Task: estimate the r²SCAN+U result for CuNiO$_{12}$V$_{4}$ [P$\bar{1}$, #2].
Answer: highest magnetic moment on any atom 1.68 μ_B, saturation magnetic polarisation J$_{s}$ 0.00 T and E(lowest non-FM order) − E(FM) -1 meV per magnetic atom

Task: estimate the HSE06 with spin-orbit coupling where it matters, averaged at 300 K, over all directions result for PRbSe$_{3}$ [P3$_{1}$21, #152].
Answer: direction-averaged hole mass from HSE06 2.34 mₑ